Calculated properties

Within TASK, S-decorated O vacancy near the interface of amorphous SiO2 on amorphous InGaZnO4 (interface model 2) (1.7 angstroms inside the SiO2 (amorphous) from interface 1) (remark: one site in one model; the same calculation in HSE06 missed its lab check) is found to have a trap energy ET − EV for the +2/0 transition, with respect to the a-InGaZnO4 valence band of 0.51 eV.
Within HISS, O-vacancy defect near the interface of an amorphous Al2O3 film on amorphous InGaZnO4 (at a depth of 6.6 Å in amorphous InGaZnO4 from interface 2, with 2 Ga, 1 In and 1 Zn nearest neighbors) (remark: one site in one model; the glass itself may hold the carrier; includes a wider rearrangement of the stack; not converged with the cell's size; a lower structure may be missing; the same calculation in HSE06 missed its lab check) is found to have a trap energy ET − EV for the +2/0 transition, with respect to the a-InGaZnO4 valence band of 3.01 eV.
O-vacancy defect near the interface of an amorphous HfO2 film on amorphous InGaZnO4 (at a depth of 6.4 Å in amorphous InGaZnO4 from interface 1, with 1 Ga, 2 In and 1 Zn nearest neighbors) was studied in TASK (remark: one site in one model; the glass itself may hold the carrier; the defect moves or rebonds away from this site; not converged with the cell's size; a lower structure may be missing; the same calculation in HSE06 missed its lab check), where its trap energy ET − EV for the +2/0 transition, with respect to the a-InGaZnO4 valence band equals 2.41 eV.